ωB97M-V//ωB97X-D3(BJ) gives the MoOFCl⁺ + O dissociation pathway of isolated MoO$_{2}$FCl⁺ (remark: not checked against measurements) a dissociation energy D_0 of 3.50 eV.

ωB97M-V//ωB97X-D3(BJ) gives the gas-phase reaction Ir(SiH$_{3}$)(CO)$_{3}$⁻ → Ir(CO)$_{3}$ + SiH$_{3}$⁻ (remark: not checked against measurements) a dissociation energy D_0 of 3.66 eV.

ωB97M-V//ωB97X-D3(BJ) gives the gas-phase dissociation GaH(PH3)⁺ → Ga(PH3) + H⁺ (remark: not checked against measurements) a dissociation energy D_0 of 8.93 eV.

ωB97M-V//ωB97X-D3(BJ) gives the gas-phase dissociation ZrCl(OEt)⁺ → ZrCl⁺ + OEt (remark: not checked against measurements; a structure keeps a stray imaginary mode) a dissociation energy D_0 of 5.37 eV.